We ran PBEsol on Si(001) with 1 Si removed and 1 Ge, 4 O and 1 H atoms added (configuration 237750) and found that its energy relative to the initial configuration is -5.25 eV.